Relaxed structures from a DFT study of interstitial H near the interface of Al2SiO5 on GaN(0001)

They can include metastable forms and reference structures, such as a clean host or a free molecule. Learned potentials proposed many of the starting structures, and made any amorphous part.

A periodic cell (Al30Ga75H5N75O76Si15, charge -1), relaxed in r2SCAN:
276
Lattice="11.4785 0 0 -0.4415 11.47 0 0.5053 -0.5656 23.5528" pbc="T T T"
N 3.603 0.951 0.03
N 11.21 4.747 0
N 4.962 6.316 0.006
N 7.241 8.6 0.021
N 0.494 1.675 0.083
N 2.724 3.984 0.114
N 8.1 5.56 0.071
N 10.301 7.857 0.098
N 1.004 10.149 0.057
N 9.395 10.878 0.073
Ga 8.47 0.742 0.458
Ga 5.411 1.515 0.466
Ga 7.605 3.735 0.525
Ga 3.639 7.582 0.524
Ga 5.866 9.852 0.529
Ga 4.532 4.541 0.6
Ga 9.888 6.017 0.632
Ga 6.705 6.831 0.617
Ga 2.832 10.582 0.587
Ga 2.264 2.212 0.701
Ga 10.71 3.007 0.666
Ga 1.449 5.321 0.66
Ga 0.598 8.35 0.689
Ga 8.93 9.089 0.711
Ga -0.323 11.393 0.726
N 8.478 0.702 2.465
N 5.407 1.458 2.471
N 7.614 3.75 2.515
N 3.622 7.586 2.543
N 5.854 9.891 2.517
N 2.305 2.205 2.629
N 10.703 2.99 2.612
N 4.522 4.515 2.576
N 1.439 5.308 2.609
N 9.834 6.048 2.588
N 6.732 6.818 2.584
N 0.567 8.348 2.62
N 8.947 9.111 2.636
N 2.765 10.635 2.558
N -0.34 11.39 2.647
Ga 6.723 0.197 3.157
Ga 3.66 0.939 3.199
Ga 8.919 2.475 3.173
Ga 5.848 3.238 3.159
Ga 2.763 4.008 3.209
Ga 11.153 4.776 3.229
Ga 8.048 5.532 3.185
Ga 4.952 6.31 3.175
Ga 1.897 7.078 3.248
Ga 10.273 7.83 3.238
Ga 7.156 8.605 3.199
Ga 4.09 9.359 3.179
Ga 1.013 10.132 3.247
Ga 9.35 10.91 3.219
Ga 0.54 1.711 3.259
N 6.721 0.188 5.133
N 8.929 2.469 5.138
N 5.836 3.235 5.131
N 8.044 5.533 5.149
N 4.946 6.305 5.145
N 3.634 0.94 5.166
N 0.544 1.705 5.206
N 2.744 3.995 5.169
N 11.147 4.763 5.175
N 1.871 7.069 5.197
N 10.261 7.836 5.188
N 7.152 8.603 5.16
N 4.072 9.365 5.153
N 0.99 10.131 5.198
N 9.362 10.9 5.171
Ga 11.57 -0.077 5.831
Ga 8.48 0.698 5.799
Ga 5.395 1.458 5.788
Ga 2.314 2.217 5.826
Ga 10.691 2.981 5.804
Ga 7.602 3.741 5.769
Ga 4.51 4.519 5.774
Ga 1.433 5.276 5.813
Ga 9.816 6.037 5.779
Ga 6.709 6.813 5.779
Ga 3.642 7.583 5.809
Ga 0.551 8.347 5.829
Ga 8.916 9.11 5.797
Ga 5.829 9.875 5.8
Ga 2.757 10.629 5.833
N 5.376 1.457 7.746
N 7.602 3.732 7.725
N 4.488 4.518 7.73
N 9.825 6.024 7.719
N 6.699 6.811 7.739
N 11.555 -0.081 7.792
N 8.486 0.693 7.752
N 2.301 2.209 7.798
N 10.698 2.973 7.759
N 1.429 5.272 7.764
N 3.631 7.58 7.761
N 0.547 8.352 7.78
N 8.911 9.104 7.752
N 5.815 9.87 7.764
N 2.735 10.621 7.804
Ga 5.816 3.258 8.347
Ga 8.046 5.535 8.313
Ga 10.244 7.814 8.346
Ga 6.714 0.19 8.367
Ga 3.625 0.93 8.434
Ga 0.527 1.697 8.432
Ga 8.938 2.473 8.394
Ga 2.742 4.003 8.427
Ga 11.146 4.755 8.389
Ga 4.929 6.288 8.4
Ga 1.873 7.058 8.402
Ga 7.146 8.595 8.4
Ga 9.345 10.877 8.428
Ga 4.059 9.341 8.458
Ga 0.959 10.137 8.459
N 8.059 5.544 10.237
N 6.713 0.208 10.299
N 5.804 3.28 10.283
N 11.158 4.738 10.341
N 1.862 7.055 10.337
N 10.244 7.785 10.266
N 3.624 0.917 10.416
N 0.52 1.683 10.399
N 8.954 2.483 10.361
N 2.724 4 10.405
N 4.909 6.272 10.355
N 7.134 8.589 10.366
N 4.048 9.324 10.43
N 0.917 10.154 10.446
N 9.305 10.867 10.396
Ga 7.588 3.788 10.844
Ga 5.412 1.479 10.9
Ga 9.817 6.019 10.885
Ga 6.697 6.774 10.876
Ga 0.508 8.315 10.901
Ga 8.447 0.71 10.979
Ga 2.281 2.206 10.995
Ga 4.495 4.513 11.046
Ga 1.411 5.303 11.017
Ga 8.929 9.03 11.014
Ga 5.825 9.897 10.992
Ga 11.468 -0.061 11.1
Ga 10.715 2.981 11.052
Ga 3.602 7.531 11.11
Ga 2.722 10.59 11.086
H 9.235 8.84 12.511
O 6.762 6.353 12.646
O 5.545 1.87 12.72
O 7.579 3.805 12.684
O 9.768 5.629 12.725
O 0.529 8.018 12.695
O 5.855 10.342 12.737
O 11.02 0.365 12.93
O 8.329 0.994 12.871
O 2.319 2.042 12.877
O 11.163 3.088 12.925
O 4.173 4.143 12.916
O 1.179 5.41 12.921
O 3.512 7.097 12.884
O 2.621 10.342 12.9
Al 7.164 2.25 13.417
Al 11.117 4.762 13.548
Al 8.137 5.409 13.512
Al 4.004 2.244 13.586
Al 0.667 1.686 13.754
Al 9.468 0.059 13.907
Al 2.176 6.598 13.855
O 8.099 9.916 14.107
Al 6.195 6.955 14.237
Si 0.151 8.467 14.174
Si 6.383 9.983 14.201
H 0.133 9.902 14.328
Si 2.58 11.037 14.323
O 4.128 0.745 14.548
Si 4.228 4.696 14.47
O 1.564 0.232 14.617
O 5.812 8.551 14.635
O 7.91 6.898 14.666
O 8.705 4.411 14.823
O 5.525 5.493 14.865
O 10.332 7.844 14.909
O 1.225 7.554 15.043
O 7.054 2.291 15.094
O 3.997 3.2 15.126
O 2.95 5.505 15.11
Al 8.667 8.405 15.072
O 11.143 5.119 15.338
O 6.038 11.031 15.348
O 9.82 0.547 15.497
O 0.483 2.215 15.463
O 3.113 10.207 15.648
Si 9.646 4.663 16.04
Al 5.027 0.005 16.133
Al 0.957 0.7 16.294
Al 11.397 6.791 16.381
Si 6.677 2.43 16.613
O 8.572 9.137 16.577
O 9.886 3.231 16.783
O 0.631 10.48 16.847
O 5.205 1.681 16.858
Al 3.492 2.552 16.851
O 9.569 6.038 16.939
Al 9.466 1.226 17.03
O 1.929 3.559 16.982
Al 2.783 5.142 17.001
O 2.637 0.947 17.066
Al 0.234 3.105 17.178
O 6.705 3.904 17.221
O 1.406 6.242 17.334
Al 2.489 10.567 17.3
O 7.742 1.547 17.544
O 11.113 8.081 17.559
O 4.09 4.01 17.744
O 3.839 6.64 17.665
O 11.294 1.296 17.77
O 6.672 6.765 17.876
O 4.171 10.751 17.865
Si 0.311 9.404 18.04
Si 8.227 9.561 18.065
O 1.968 9.077 18.233
O 6.687 9.889 18.216
O 9.419 -0.365 18.287
Al 8.434 6.615 18.305
Al 2.322 7.34 18.415
Al 5.633 4.152 18.582
Si 5.229 6.89 18.572
O 11.356 4.018 18.707
O 8.645 8.256 18.967
Al 5.231 9.957 19.04
Al 10.798 0.221 19.23
O 8.88 5.166 19.27
O 4.73 8.259 19.326
O 11.28 10.242 19.283
Al 7.615 1.824 19.399
O 9.3 2.434 19.392
Si 9.943 3.987 19.457
O 6.259 2.902 19.641
O 5.279 5.591 19.602
O 2.067 6.942 20.027
O 7.3 0.305 20.16
O 10.761 0.911 20.924
O 5.338 10.091 20.921
O 10.371 3.78 21.105
O 1.796 -0.35 21.336
O 6.324 7.535 21.309
O 8.038 9.798 21.333
O 7.802 2.305 21.371
O 1.507 2.576 21.355
O 4.68 2.667 21.421
O 2.372 4.746 21.351
O 9.406 7.199 21.37
O 2.905 9.053 21.354
Si 6.779 10.785 21.413
Al 9.541 2.189 21.49
Si 6.308 3.042 21.506
O 6.682 4.599 21.533
Al 5.61 5.931 21.524
O 0.383 6.054 21.534
Si 2.381 6.385 21.501
Al 4.598 8.487 21.452
O 0.215 8.664 21.48
O 4.013 6.736 21.552
Al 7.942 8.092 21.641
Al 0.559 4.234 21.65
Al 0.879 1.011 21.773
Al 3.122 3.231 21.814
Si 1.512 9.606 21.831
Si 10.895 7.311 21.896
H 4.048 0.382 22.562
H 8.561 5.027 22.602
H 9.917 10.232 22.606
N 7.191 -0.34 23.217
N 9.517 1.952 23.418
N 6.339 2.726 23.436
N 2.319 6.544 23.413
N 4.641 8.784 23.46

A periodic cell (Al30Ga75H5N75O76Si15, charge +1), relaxed in r2SCAN:
276
Lattice="11.4785 0 0 -0.4415 11.47 0 0.5053 -0.5656 23.5528" pbc="T T T"
N 3.583 0.922 0.035
N 7.231 8.607 0.048
N 0.986 10.132 0.045
N 0.468 1.662 0.074
N 2.693 3.961 0.085
N 8.07 5.548 0.083
N 10.274 7.84 0.063
N 9.376 10.869 0.089
Ga 8.449 0.708 0.527
Ga 5.38 1.496 0.5
Ga 3.631 7.529 0.546
Ga 7.562 3.737 0.575
Ga 4.506 4.512 0.577
Ga 1.406 5.288 0.623
Ga 9.873 5.998 0.608
Ga 6.693 6.825 0.628
Ga 5.84 9.828 0.572
Ga 2.809 10.553 0.598
Ga 2.244 2.192 0.696
Ga 10.694 3.003 0.672
Ga 0.576 8.326 0.657
Ga 8.932 9.075 0.727
Ga -0.336 11.376 0.728
N 8.467 0.682 2.503
N 5.395 1.446 2.483
N 7.593 3.74 2.535
N 3.613 7.558 2.539
N 5.843 9.879 2.537
N 2.291 2.191 2.622
N 10.691 2.978 2.613
N 4.509 4.495 2.552
N 1.422 5.291 2.579
N 9.824 6.035 2.571
N 6.721 6.809 2.586
N 0.559 8.33 2.593
N 8.945 9.097 2.646
N 2.754 10.616 2.562
N -0.348 11.377 2.647
Ga 6.708 0.185 3.179
Ga 3.644 0.924 3.199
Ga 8.908 2.466 3.184
Ga 5.828 3.227 3.172
Ga 2.749 3.997 3.194
Ga 11.141 4.768 3.222
Ga 8.045 5.527 3.188
Ga 4.945 6.285 3.172
Ga 1.881 7.057 3.231
Ga 10.271 7.811 3.232
Ga 7.153 8.592 3.209
Ga 4.077 9.337 3.179
Ga 1.002 10.111 3.24
Ga 9.35 10.892 3.235
Ga 0.53 1.698 3.26
N 6.718 0.183 5.143
N 8.924 2.465 5.144
N 5.832 3.23 5.134
N 8.048 5.526 5.149
N 4.947 6.29 5.135
N 4.074 9.349 5.147
N 3.633 0.932 5.163
N 0.539 1.695 5.212
N 2.744 3.989 5.159
N 11.143 4.761 5.171
N 1.87 7.06 5.181
N 10.267 7.828 5.183
N 7.157 8.595 5.165
N 0.989 10.12 5.195
N 9.366 10.891 5.185
Ga 11.575 -0.091 5.833
Ga 8.481 0.691 5.796
Ga 5.392 1.456 5.786
Ga 2.315 2.211 5.813
Ga 10.686 2.98 5.792
Ga 7.596 3.739 5.77
Ga 4.511 4.512 5.773
Ga 1.433 5.271 5.796
Ga 9.817 6.038 5.781
Ga 6.707 6.801 5.769
Ga 3.644 7.566 5.794
Ga 0.556 8.336 5.823
Ga 8.925 9.097 5.796
Ga 5.83 9.866 5.792
Ga 2.761 10.618 5.816
N 5.382 1.463 7.74
N 7.6 3.737 7.73
N 4.504 4.515 7.73
N 1.436 5.275 7.749
N 9.83 6.042 7.729
N 6.704 6.802 7.725
N 3.647 7.563 7.745
N 11.571 -0.094 7.816
N 8.496 0.692 7.754
N 2.309 2.207 7.795
N 10.695 2.982 7.753
N 0.568 8.35 7.782
N 8.931 9.098 7.757
N 5.831 9.872 7.752
N 2.757 10.616 7.787
Ga 8.049 5.54 8.311
Ga 6.717 0.198 8.352
Ga 3.643 0.921 8.415
Ga 0.527 1.709 8.383
Ga 8.931 2.479 8.377
Ga 5.82 3.253 8.364
Ga 2.757 4.013 8.394
Ga 11.153 4.768 8.36
Ga 4.947 6.284 8.404
Ga 1.895 7.055 8.39
Ga 10.272 7.827 8.366
Ga 7.156 8.582 8.366
Ga 4.077 9.324 8.424
Ga 1.006 10.123 8.443
Ga 9.341 10.87 8.414
N 8.07 5.558 10.241
N 6.721 0.23 10.284
N 8.942 2.496 10.349
N 5.812 3.27 10.316
N 11.167 4.766 10.321
N 1.901 7.053 10.329
N 10.302 7.824 10.309
N 7.152 8.577 10.311
N 3.638 0.914 10.4
N 0.503 1.704 10.385
N 2.744 4.014 10.368
N 4.941 6.265 10.368
N 4.08 9.296 10.38
N 9.318 10.873 10.425
N 1.001 10.152 10.479
Ga 11.524 -0.08 10.898
Ga 5.409 1.472 10.938
Ga 2.301 2.22 10.887
Ga 7.591 3.809 10.852
Ga 9.824 6.051 10.855
Ga 6.716 6.788 10.901
Ga 0.581 8.307 10.942
Ga 5.85 9.883 10.901
Ga 8.441 0.724 10.979
Ga 10.685 3.026 10.97
Ga 1.436 5.304 10.972
Ga 8.91 9.023 11.023
Ga 4.503 4.516 11.054
Ga 3.643 7.524 11.121
Ga 2.835 10.582 11.115
H 9.018 8.723 12.514
O 5.999 10.348 12.616
O 7.568 3.859 12.704
O 9.778 5.715 12.709
O 6.837 6.436 12.695
O 5.463 1.821 12.801
O 2.233 2.168 12.756
O 0.928 8.154 12.759
O 8.378 1.12 12.869
O 11.06 3.173 12.904
O 4.175 4.166 12.93
O 1.18 5.443 12.88
O 3.56 7.073 12.899
O 3.269 10.356 12.89
O 11.165 0.318 13.084
Al 7.102 2.302 13.411
Al 11.111 4.869 13.5
Al 8.181 5.455 13.519
H 11.74 -0.326 13.571
Al 0.666 1.933 13.569
Al 3.882 2.256 13.61
Al 2.156 6.646 13.809
Al 9.34 0.226 14.069
Si 6.388 10.068 14.115
O 8.086 10.104 14.077
Si 0.521 8.792 14.182
Al 6.331 7.048 14.304
O 1.221 10.257 14.358
Si 2.824 10.787 14.361
Si 4.277 4.764 14.466
O 10.463 8.909 14.464
O 3.42 0.883 14.584
O 5.883 8.646 14.649
O 8.105 7.058 14.655
O 8.775 4.489 14.874
O 5.566 5.59 14.864
Al 8.815 8.647 14.909
O 7.099 2.404 15.083
O 4.071 3.25 15.149
O 2.953 5.524 15.116
O 1.155 7.56 15.098
O 6.422 -0.271 15.161
O 0.781 1.741 15.224
O 11.198 5.272 15.275
O 9.711 0.808 15.599
O 3.474 10.263 15.817
Si 9.768 4.776 16.042
Al 0.094 6.762 16.465
O 8.662 9.308 16.461
Al 1.034 0.834 16.616
Si 6.639 2.444 16.576
Al 5.607 -0.34 16.676
O 5.261 1.54 16.83
Al 3.588 2.439 16.79
O 10.136 3.4 16.868
O 0.737 10.579 16.855
O 1.799 3.529 16.983
Al 2.801 5.084 16.996
O 9.693 6.132 16.966
Al 9.471 1.474 17.149
O 6.605 3.901 17.215
O 2.673 0.985 17.303
O 1.461 6.197 17.44
O 11.141 8.164 17.406
Al 2.635 10.643 17.382
O 7.7 1.573 17.519
Al 0.266 3.267 17.734
O 3.883 6.624 17.7
O 6.708 6.795 17.733
O 4.018 3.915 17.771
O 6.526 10.154 17.778
O 11.331 1.417 17.928
Si 8.144 9.738 17.877
Si 0.372 9.439 17.975
O 2.007 9.073 18.199
O 4.193 10.807 18.2
O 9.337 -0.24 18.319
Al 8.424 6.741 18.253
Si 5.319 6.914 18.527
Al 2.41 7.349 18.473
Al 5.579 4.102 18.605
O 8.43 8.455 18.839
O 11.33 4.113 19.194
Al 5.42 10.075 19.229
O 11.236 10.217 19.21
Al 10.745 0.171 19.298
O 9.185 2.521 19.26
O 8.82 5.289 19.263
O 4.949 8.318 19.27
Al 7.542 1.723 19.387
O 6.215 2.832 19.642
Si 9.747 4.053 19.634
O 5.389 5.603 19.555
O 7.046 0.099 19.992
O 2.049 6.963 20.068
O 10.672 0.91 20.947
O 5.332 10.019 21.093
O 1.731 -0.381 21.304
O 7.717 2.017 21.308
O 1.422 2.557 21.298
O 10.086 3.752 21.261
O 2.317 4.724 21.304
O 9.37 7.304 21.296
O 6.342 7.507 21.349
O 8.028 9.862 21.34
O 4.621 2.639 21.411
O 2.919 9.037 21.368
Si 6.256 2.951 21.505
Al 0.445 4.219 21.535
O 6.712 4.494 21.503
Al 5.671 5.88 21.512
O 0.234 6 21.458
Si 2.425 6.349 21.503
O 4.051 6.676 21.503
Al 4.598 8.435 21.547
O 0.222 8.636 21.453
Si 6.736 10.797 21.489
Al 9.45 2.112 21.644
Al 7.92 8.145 21.699
Al 0.84 0.989 21.776
Al 3.051 3.207 21.79
Si 1.507 9.582 21.821
Si 10.856 7.304 21.855
H 4.038 0.355 22.566
H 8.525 4.988 22.615
H 9.884 10.23 22.622
N 7.172 -0.341 23.261
N 6.323 2.687 23.409
N 2.305 6.517 23.369
N 9.46 1.922 23.497
N 11.681 4.156 23.498
N 5.471 5.715 23.533
N 4.621 8.734 23.506

A periodic cell (Al30Ga75H5N75O76Si15, charge -1), relaxed in r2SCAN:
276
Lattice="11.4785 0 0 -0.4415 11.47 0 0.5053 -0.5656 23.5528" pbc="T T T"
N 3.585 0.916 0.018
N 10.274 7.829 0.045
N 7.23 8.602 0.025
N 0.985 10.124 0.033
N 0.468 1.657 0.058
N 2.69 3.958 0.065
N 8.068 5.539 0.07
N 9.374 10.862 0.072
Ga 8.446 0.694 0.534
Ga 5.378 1.494 0.499
Ga 3.627 7.52 0.534
Ga 7.557 3.734 0.583
Ga 4.504 4.507 0.568
Ga 1.391 5.276 0.596
Ga 9.875 5.982 0.585
Ga 6.694 6.821 0.617
Ga 0.575 8.316 0.642
Ga 5.837 9.814 0.563
Ga 2.812 10.543 0.584
Ga 2.245 2.187 0.679
Ga 10.698 3.001 0.662
Ga 8.93 9.064 0.71
Ga -0.336 11.37 0.714
N 8.471 0.667 2.495
N 5.403 1.437 2.471
N 7.595 3.729 2.531
N 4.515 4.481 2.537
N 9.829 6.016 2.546
N 3.619 7.54 2.521
N 5.85 9.866 2.521
N 2.763 10.603 2.542
N 2.297 2.179 2.598
N 10.695 2.967 2.595
N 1.423 5.274 2.551
N 6.727 6.796 2.572
N 0.565 8.312 2.571
N 8.949 9.082 2.623
N -0.343 11.363 2.626
Ga 6.712 0.17 3.178
Ga 3.651 0.912 3.187
Ga 0.536 1.685 3.249
Ga 8.914 2.453 3.181
Ga 5.831 3.214 3.179
Ga 2.752 3.985 3.185
Ga 11.146 4.755 3.217
Ga 8.052 5.515 3.187
Ga 4.952 6.27 3.17
Ga 1.887 7.037 3.218
Ga 10.275 7.793 3.215
Ga 7.16 8.578 3.206
Ga 4.085 9.32 3.17
Ga 1.009 10.096 3.225
Ga 9.356 10.876 3.228
N 6.728 0.164 5.13
N 3.651 0.918 5.134
N 8.933 2.446 5.127
N 5.844 3.21 5.131
N 2.756 3.971 5.139
N 8.06 5.506 5.14
N 4.962 6.267 5.126
N 4.094 9.324 5.124
N 0.551 1.679 5.183
N 11.155 4.742 5.156
N 1.887 7.031 5.156
N 10.274 7.802 5.152
N 7.169 8.575 5.151
N 1.006 10.095 5.163
N 9.373 10.871 5.161
Ga 11.588 -0.111 5.819
Ga 8.494 0.672 5.8
Ga 5.404 1.433 5.796
Ga 2.328 2.188 5.806
Ga 10.697 2.958 5.793
Ga 7.612 3.718 5.781
Ga 4.519 4.49 5.781
Ga 1.445 5.246 5.8
Ga 9.83 6.018 5.787
Ga 6.722 6.782 5.774
Ga 3.656 7.546 5.792
Ga 0.566 8.305 5.798
Ga 8.941 9.077 5.794
Ga 5.846 9.848 5.798
Ga 2.784 10.602 5.791
N 8.513 0.674 7.737
N 5.404 1.437 7.743
N 10.704 2.954 7.733
N 7.618 3.712 7.733
N 4.517 4.488 7.73
N 1.452 5.239 7.742
N 9.846 6.014 7.726
N 6.723 6.778 7.719
N 3.664 7.541 7.735
N 0.581 8.298 7.729
N 8.956 9.07 7.733
N 5.857 9.852 7.746
N 2.804 10.599 7.73
N 11.595 -0.128 7.759
N 2.331 2.177 7.76
Ga 8.067 5.515 8.323
Ga 6.749 0.177 8.379
Ga 3.652 0.896 8.419
Ga 0.543 1.665 8.389
Ga 8.954 2.445 8.401
Ga 5.839 3.226 8.377
Ga 2.766 3.967 8.408
Ga 11.167 4.729 8.374
Ga 4.964 6.26 8.406
Ga 1.907 7.026 8.387
Ga 10.293 7.807 8.369
Ga 7.188 8.563 8.372
Ga 4.097 9.309 8.425
Ga 1.043 10.083 8.38
Ga 9.376 10.852 8.432
N 8.088 5.531 10.25
N 6.745 0.213 10.311
N 0.526 1.67 10.314
N 5.835 3.243 10.323
N 11.177 4.732 10.328
N 1.928 7.002 10.319
N 10.326 7.799 10.31
N 7.185 8.547 10.302
N 1.126 10.041 10.29
N 3.645 0.892 10.396
N 8.963 2.466 10.371
N 2.763 3.965 10.374
N 4.968 6.234 10.362
N 4.128 9.272 10.375
N 9.336 10.847 10.365
Ga 5.408 1.442 10.948
Ga 2.264 2.162 10.924
Ga 7.62 3.777 10.87
Ga 9.846 6.031 10.864
Ga 6.741 6.774 10.904
Ga 0.623 8.303 10.911
Ga 5.89 9.857 10.905
Ga 8.502 0.675 11.031
Ga 10.739 2.953 10.981
Ga 4.514 4.485 11.048
Ga 1.454 5.262 10.967
Ga 8.955 9.049 11.025
Ga 11.675 -0.226 11.105
Ga 3.667 7.503 11.099
Ga 2.834 10.544 11.094
H 8.969 8.735 12.522
O 6.052 10.241 12.638
O 7.544 3.861 12.722
O 9.777 5.703 12.723
O 6.847 6.451 12.707
O 0.964 8.165 12.743
O 5.403 1.822 12.808
O 2.17 2.179 12.802
H 11.272 -0.132 12.906
O 8.288 1.097 12.927
O 11.078 3.18 12.914
O 4.165 4.181 12.926
O 1.197 5.458 12.874
O 3.596 7.083 12.886
O 3.297 10.401 12.888
Al 7.044 2.3 13.415
Al 11.136 4.867 13.489
Al 8.178 5.456 13.533
Al 3.815 2.26 13.619
O 10.937 0.462 13.708
Al 0.59 1.882 13.693
Al 2.166 6.689 13.772
Si 0.534 8.818 14.161
Si 6.404 10.059 14.159
O 8.092 10.133 14.202
Al 9.256 0.33 14.268
Al 6.328 7.066 14.313
Si 2.829 10.795 14.366
Si 4.269 4.78 14.456
O 1.295 10.205 14.45
O 3.368 0.896 14.616
O 10.492 8.746 14.551
O 8.091 7.078 14.684
O 5.878 8.652 14.732
O 8.753 4.506 14.914
O 5.566 5.595 14.863
Al 8.828 8.659 14.972
O 7.019 2.442 15.087
O 4.029 3.274 15.148
O 2.965 5.564 15.114
O 1.212 7.581 15.077
O 6.4 -0.245 15.158
O 11.185 5.329 15.268
O 0.793 2.009 15.38
O 9.526 0.956 15.812
O 3.509 10.324 15.859
Si 9.763 4.857 16.049
Al 0.123 6.842 16.398
Al 0.982 0.888 16.624
Si 6.591 2.46 16.586
O 8.709 9.308 16.551
Al 5.562 -0.31 16.664
O 5.201 1.58 16.836
Al 3.539 2.502 16.799
O 10.149 3.527 16.948
O 0.706 10.638 16.878
Al 2.832 5.163 16.988
O 9.666 6.212 16.96
O 1.85 3.623 17.081
O 6.644 3.92 17.232
O 2.63 1.042 17.334
Al 9.408 1.698 17.311
O 1.463 6.256 17.418
O 11.169 8.185 17.432
Al 2.617 10.715 17.393
O 7.599 1.57 17.567
Al 0.3 3.314 17.746
O 4.065 3.985 17.747
O 3.877 6.683 17.716
O 6.693 6.824 17.744
O 6.507 10.155 17.803
Si 8.131 9.764 17.94
O 11.32 1.471 17.99
Si 0.365 9.483 17.981
Al 8.418 6.779 18.243
O 2.004 9.134 18.213
O 4.174 10.861 18.231
O 9.269 -0.235 18.463
Si 5.311 6.95 18.544
Al 2.382 7.4 18.463
Al 5.603 4.141 18.598
O 8.388 8.462 18.904
O 9.162 2.541 19.156
O 8.826 5.307 19.248
Al 5.395 10.111 19.24
O 11.225 10.239 19.229
Al 10.735 0.193 19.302
O 11.353 4.104 19.265
O 4.933 8.343 19.311
Al 7.501 1.718 19.393
Si 9.736 4.061 19.613
O 5.394 5.63 19.564
O 6.209 2.869 19.66
O 6.977 0.123 20.029
O 2.043 6.974 20.058
O 10.664 0.932 20.958
O 5.311 10.023 21.116
O 10.036 3.734 21.239
O 1.728 -0.385 21.3
O 7.736 2.039 21.284
O 1.432 2.546 21.267
O 2.313 4.722 21.267
O 9.365 7.306 21.288
O 6.338 7.509 21.345
O 8.01 9.878 21.34
O 4.622 2.645 21.412
Al 0.433 4.209 21.442
O 0.216 5.991 21.43
O 0.218 8.631 21.443
O 2.912 9.033 21.36
Si 6.258 2.966 21.496
O 6.722 4.507 21.507
Al 5.671 5.884 21.507
Si 2.423 6.345 21.483
O 4.047 6.67 21.494
Al 4.594 8.428 21.518
Si 6.712 10.8 21.503
Al 9.448 2.104 21.683
Al 7.916 8.155 21.667
Al 0.842 0.99 21.763
Al 3.047 3.209 21.771
Si 10.852 7.297 21.84
Si 1.503 9.577 21.811
H 4.047 0.349 22.55
H 8.514 4.971 22.603
H 9.876 10.23 22.606
N 7.167 -0.34 23.266
N 2.299 6.506 23.346
N 6.325 2.683 23.394
N 11.674 4.142 23.447
N 9.453 1.914 23.516
N 5.469 5.71 23.521
N 4.618 8.722 23.49
